crystal & space group & method & relative weight of the Rashba component in the HSE06 conduction-band-edge spin texture [%] & HSE06 VBM valley splitting [meV] & HSE06+SOC band gap indirectness (E_dir − E_g) [eV] \\
\hline
Cs3Au3Bi2 & Cmce & HSE06 with spin-orbit coupling & 0.00 & 0.000 & 0.00 \\